Task: estimate the PBEsol result for hexagonal ordered Hf0.5Zr0.5As0.5P0.5 (space group P-6m2).
Answer: E_form -1.35 eV per atom

Q: What does optPBE-vdW give for Bi2TaNbO8 (space group P2)?
A: The E_form is -2.40 eV per atom.

Task: estimate the LDA result for trigonal TiSSe (space group P-3m1).
Answer: E_form -1.32 eV per atom

Task: estimate the r2SCAN result for NaScCu2Cl6 (space group R-3).
Answer: E_form -1.62 eV per atom

Task: estimate the PET-OMAD-S (machine-learned potential) result for hexagonal MoZrTi2N4 (space group P-6m2).
Answer: E_form -1.39 eV per atom

Task: estimate the r2SCAN+D3(BJ)-ATM result for K2Li2TiSe4 (space group C2/m).
Answer: E_form -1.40 eV per atom

Task: estimate the r2SCAN+D3(BJ) result for orthorhombic TeOBr2 (space group Pca21) (remark: doubtful: it relaxed to a cell whose proportions differ from the given one's by over 8%).
Answer: E_form -0.74 eV per atom

Task: estimate the PBEsol result for rhombohedral Zn3Be2S2Se3 (space group R3m).
Answer: E_form -0.76 eV per atom

Q: What does rSCAN give for hexagonal Zr4SiC2S (space group P-6m2)?
A: The E_form is -1.24 eV per atom.

Q: What does rVV10 give for PtSe2O8 (space group C2/m) (remark: doubtful: it relaxed to a cell whose proportions differ from the given one's by over 8%)?
A: The E_form is -0.47 eV per atom.

Task: estimate the r2SCAN result for trigonal VNb3Si2C2 (space group P3m1).
Answer: E_form -0.60 eV per atom

Task: estimate the PBEsol+D3(BJ) result for CaZn7O8 (space group P3m1) (remark: doubtful: it includes the strain energy of another functional's geometry).
Answer: E_form -1.68 eV per atom